DFT results

Q: What does DFT-PBEsol give for diffusion of the pair of substitutional Sb and a vacancy on Si sites along the (101) twin boundary in C54 TiSi2 (lattice parameters labelled so that a < b < c) (remark: not checked against measurements)?
A: The defect segregation energy, E_seg, from the TiSi2 bulk to the boundary (negative for attraction) is -1.11 eV.